Computed values

Calculations on In2Mg3Si3O12 [P2_1/c] with r2SCAN yield a calculated band gap of 4.20 eV. Calculations on bismuth zinc oxyborate (Bi2ZnB2O7) [P-42_1m] with HSE06+D3 yield a calculated band gap of 3.68 eV. In experiments on Bi2ZnB2O7 (phase not stated), the band gap is 3.03 eV. Calculations on HgSrCs4F8 [P4/mbm] (start: r²SCAN) with GW (G0W0 from r2SCAN) yield a calculated band gap of 5.40 eV. With r2SCAN, we obtain for PtLuP [P-6m2] a calculated band gap of 0.00 eV. Calculations on AlNiZr2Si3Te2 [C222_1] with r2SCAN yield a calculated band gap of 0.00 eV. With HSE06, we obtain for WNb11Ga3MnO36 [P1] a calculated band gap of 2.97 eV. Calculations on PtSr3Se2 [Cmcm] with HSE06 yield a calculated band gap of 0.00 eV. Calculations on NbTaSi [Pnma] with r2SCAN yield a calculated band gap of 0.00 eV. With r2SCAN, we obtain for Ti4Au6N3 [P4/mmm] a calculated band gap of 0.00 eV. Calculations on Ga3TlO6 [Pna2_1] with HSE06 yield a calculated band gap of 2.69 eV. With an optimally tuned hybrid with spin-orbit coupling, we obtain for TiHfMg2N4 [C2/c] a calculated band gap of 1.54 eV. Calculations on thallium hexafluoroarsenate (TlAsF6) [R-3] with r2SCAN yield a calculated band gap of 5.29 eV. Calculations on ordered ZnSe0.25S0.75 [P3m1] with HSE06 yield a calculated band gap of 2.84 eV. With DD-r2SCANH with spin-orbit coupling, we obtain for W2HfN4 [Pbcn] a calculated band gap of 1.38 eV. With HSE06, we obtain for cubic perovskite barium stannate a calculated band gap of 2.61 eV. In the lab, BaSnO3 (Pm-3m) shows a band gap of 3.1 eV (perovskite). With r2SCAN+U, we obtain for YBi11W4Te4O42 [P1] a calculated band gap of 2.17 eV.